DFT results

[PBEsol] TaNiGe in Pnma, #62: ħω_p (minimum over directions) = 2.56 eV, plasma frequency maximized over polarization directions = 3.30 eV, ω_p (E ∥ a) = 3.30 eV, plasma frequency for light polarized along b = 2.56 eV, ω_p,c = 2.61 eV, √⟨v_F²⟩ = 3.06 10⁵ m/s